Simulation summary

Calculations on H interstitial near the amorphous HfO2/amorphous Al2O3 interface (1.1 Å into the amorphous Al2O3 from interface 1, bonded to 1 O at charge +1, bonded to 1 Al + 1 Hf at charge -1) with HISS (remark: one site in one model; shallow levels aren't counted; its depth differs with its charge) yield a stable defect charge at E_F − E_V = 0, with E_V that of a-HfO2 of 1 e and a q at E_F = E_CBM of amorphous HfO2 of -1 e.